Computed values

CdTeI (C2/m, #12) | derived from HSE06 and from an estimate of the branch point (r2SCAN+rVV10) | shifted height of the branch point above the conduction-band bottom -0.907 eV
orthorhombic AuSn4 (001) contact to cubic K2PdCl6 (111) | r2SCAN+rVV10 with HSE06 band edges (remark: this method failed a lab check: a barrier's change between two metals on one substrate) | electron barrier 0.470 eV | hole barrier 1.67 eV
Ti4CN3 (R-3m) | r²SCAN | net moment 0.00 μB/atom
β-Ga1.25Al0.75O3/β-Al1.5In0.25Ga0.25O3 heterojunction on β-Ga1.25Al0.75O3(−201) | a dielectric-dependent hybrid + SOC (remark: this method failed a lab check: barrier for holes) | hole barrier from the first layer into the second 0.00934 eV
orthorhombic ZrSi (010) on cubic SrMg (100) | r2SCAN+rVV10 | work of separation 1.81 J/m² | shortest distance across 2.56 Å | contact potential 1.15 eV
trigonal PtSe2 (0001) contact to monoclinic Ta2O5 (110), coincidence cell 3 | r2SCAN+rVV10 with HSE06 band edges (remark: this method failed a lab check: a barrier's change between two metals on one substrate) | electron barrier 2.71 eV | hole barrier 1.98 eV
hexagonal PtSb (10-10) on tetragonal LaCuOS (001) | r2SCAN+rVV10 (remark: this method failed a lab check: work of separation) | work of separation 1.06 J/m²
CaI2/MoSSe vdW heterojunction | r2SCAN+rVV10 with HSE06 band edges (remark: this method failed a lab check: barrier for holes) | hole barrier from the lower sheet into the upper 1.51 eV
hexagonal Ru (0001) on orthorhombic BeO2H2 (101) | r2SCAN+rVV10 (remark: this method failed a lab check: work of separation) | work of separation 0.714 J/m²
LaOCl/HfS2 vdW heterojunction | HSE06 with r2SCAN's spin-orbit shift | computed lower sheet's gap 2.01 eV | computed upper sheet's gap 5.90 eV
WS2 on Bi2Se3 | r2SCAN+rVV10 with HSE06 band edges | electron barrier from the lower sheet into the upper 1.56 eV
hexagonal C (0001) on tetragonal MnPd (110) | r2SCAN+rVV10 | work of separation 0.533 J/m² | shortest distance across 2.69 Å | contact potential 0.241 eV